Calculated properties

| compound | symmetry | system | method | remark | formation energy E_f [eV] |
|---|---|---|---|---|---|
| Ti4AuAg | P4/mmm | neutral Ti-on-Au antisite, 24-atom cell, from the pure elements | r2SCAN-L | doubtful: it includes the strain energy of another functional's geometry | 1.32 |
| trigonal HgZn2Se2Te | No. 156 | neutral Te vacancy, vs. pure elements, 24 atoms/cell | vdW-DF-C09 | doubtful: it includes the strain energy of another functional's geometry | 2.01 |
| rhombohedral MgZn3S2Se2 | No. 160 | neutral S vacancy (next to 4 Zn), vs. pure elements, 32 atoms/cell | HSE06 hybrid DFT | doubtful: it includes the strain energy of another functional's geometry | 3.85 |
| HfZrPtTe6 | P3m1 | neutral Zr vacancy, 36-atom cell, from the pure elements | HSE06+D3(BJ) | doubtful: it includes the strain energy of another functional's geometry | 5.51 |
| monoclinic In2AlP3 | No. 4 | neutral Al vacancy, vs. pure elements, 24 atoms/cell | PET-OMat-S (machine-learned potential) | - | 3.92 |
| orthorhombic InAl3As3Sb | No. 38 | neutral In antisite on the Sb site, vs. pure elements, 32 atoms/cell | rSCAN | doubtful: it includes the strain energy of another functional's geometry | 2.43 |
| CaZn4Al2 | I4/mmm | neutral N interstitial, 28-atom cell, from the pure elements | r2SCAN meta-GGA | - | -0.62 |
| tetragonal MgZr2Pd9 | No. 123 | neutral Zr vacancy, vs. pure elements, 24 atoms/cell | r2SCAN-L | doubtful: it includes the strain energy of another functional's geometry | 4.62 |
| SnMoSe4 | Cm | neutral Mo vacancy, 36-atom cell, from the pure elements | rVV10 | - | 2.13 |
| rhombohedral Sc5Ti3N8 | No. 166 | neutral N vacancy (next to 3 Sc and 3 Ti), vs. pure elements, 32 atoms/cell | GGA-PBEsol | - | 3.62 |
| tetragonal Sc8Ta | No. 139 | neutral H at an interstitial site, 27-atom supercell, Ta-rich conditions | PET-OMat-S (machine-learned potential) | - | -0.74 |
| hexagonal Hf4ZnAlN2 | No. 187 | neutral N vacancy, vs. pure elements, 32 atoms/cell | PET-OMat-S (machine-learned potential) | - | 4.09 |
| ZrNi2Zn3 | P6/mmm | neutral Zr-on-Zn antisite, 36-atom cell, from the pure elements | r2SCAN meta-GGA | doubtful: the cell, or its vacuum, may be too small for this result | 0.09 |
| cubic NbIrCo4 | No. 216 | neutral Nb vacancy, vs. pure elements, 24 atoms/cell | HSE06 hybrid DFT | doubtful: it includes the strain energy of another functional's geometry | 1.88 |
| trigonal PbBPO5 | No. 152 | neutral Li at an interstitial site, vs. pure elements, 24 atoms/cell | GGA-PBEsol | - | 0.59 |
| orthorhombic In2Ga5As6Sb | No. 44 | neutral As vacancy (site 6 of 6), vs. pure elements, 28 atoms/cell | DFT-LDA | doubtful: it includes the strain energy of another functional's geometry | 2.83 |